unpassivated clean AlSb(110) surface, neutral Si atom on Sb's site, lateral cell area of 1.61 nm²
functional: HSE06-D3(BJ)//r²SCAN+rVV10
remark: r2SCAN+rVV10 missed its lab check; its electronic state is in doubt
segregation energy, 6th atomic layer → first (top) atomic layer (negative = favourable): -0.29 eV
6th-to-2nd-layer segregation energy, negative when segregation is favoured: -0.14 eV
E(layer 3) − E(layer 6): 0.02 eV
energy of the atom in the fourth layer relative to the sixth layer: -0.04 eV

clean GaAs(110), strained by −3.0% in its plane, neutral Sb atom on As's site, 1.27 nm² cell
functional: RPBE//r²SCAN+rVV10
remark: r2SCAN+rVV10 missed its lab check
segregation energy, 6th atomic layer → first (top) atomic layer (negative = favourable): -0.50 eV
6th-to-2nd-layer segregation energy, negative when segregation is favoured: -0.10 eV
E(layer 3) − E(layer 6): -0.12 eV
energy of the atom in the fourth layer relative to the sixth layer: -0.01 eV